Simulation summary

SOGGA11 gives tetragonal WGe2 (space group I4/mmm) an electronic density of states near the Fermi level (within about 0.2 eV) of 0.256 states/eV per atom and a mean Fermi velocity ⟨v_F⟩ of 4.357 10⁵ m/s. hybrid DFT (HSE06) predicts that monoclinic Zn4BeMgSe2Te4 (space group Cm) has a volume of 26.3 A^3/atom. DD-RSH-CAM+SOC gives Rb2Na2TiSe4 (space group C222) a computed band gap of 4.26 eV. HISS gives tetragonal AlLaCa2N (space group P4/mmm) (in the Ca2LaInN lattice) a computed band gap of 0.00 eV. MS-B86bl gives tetragonal In2Te3 (space group I41md) a formation energy from the elements of -0.33 eV per atom. Experiment gives In2Te3 (F-43m) a formation enthalpy of -47 kcal/mol (298 K). hybrid DFT (HSE06) predicts that RbVOBrCl3 (space group P1) has a polycrystalline shear wave velocity of 0.912 km s⁻¹ and a θ_D from elastic constants of 96.59 K. SOGGA gives Ag2HgGeS2Te2 (space group Fmm2) (on the lattice of Ag2HgSnS2Te2) an electronic density of states near the Fermi level (within about 0.2 eV) of 0.099 states/eV per atom. mBEEF gives tetragonal ordered KLiSe0.5Te0.5 (space group P4mm) a CBM effective mass of 0.33 m0. MACE-MPA-0 (machine-learned potential) gives Ag3BiS4 (space group C2/m) (remark: doubtful: the cell is unstable against strain in DFT) a compression modulus of 53 GPa. PET-MAD-S 1.6 (machine-learned potential) predicts that monoclinic ordered Sn0.5Si0.375Ge0.125 (space group Cm) has a volume of 27.7 A^3/atom. r2SCAN0 gives cubic Mg2Si (under biaxial strain of +3% in the (110) plane) a computed min. direct gap of 2.951 eV. In experiments on unstrained Mg2Si (fluorite, Fm-3m), the smallest direct gap is 2.1 eV (Γ15 to Γ1 transition, from optical spectra). MACE-MPA-0 (machine-learned potential) predicts that Hf2TaW2N5 (space group P3m1) has a minimum optical phonon frequency ω_min at the Γ point (imaginary modes negative) of 55.06 cm^-1. DFT (PBEsol) gives tetragonal Al4NSb3 (space group I-42m) (+4.5% [110] uniaxial strain) a minimum optical phonon frequency ω_min at the Γ point (imaginary modes negative) of 75.98 cm^-1. r2SCAN+D3(BJ)-ATM predicts that rhombohedral Sn2LiAgBr6 (space group R3) has a CBM effective mass of 0.95 m0. DFT (PBEsol) predicts that tetragonal ZnTi4 (space group I4/mmm) has an electronic density of states near the Fermi level (within about 0.2 eV) of 1.200 states/eV per atom, a G_VRH of 42.84 GPa, a VRH Young's modulus of 114.4 GPa, a C11 of 167.0 GPa, a C12 of 72.02 GPa and a C13 of 103.6 GPa. vdW-DF2 predicts that trigonal W3VCN3 (space group P3m1) has a volume of 10.7 A^3/atom.